DFT results

Task: estimate the DFT-r2SCAN result for C solute at the bcc W Σ13 (431)[-111] STGB (with 0.98 solute atoms per square nanometre) (remark: this method missed its lab check).
Answer: minimum segregation energy over all sites, relative to the most stable bulk W site (negative if bound) -2.33 eV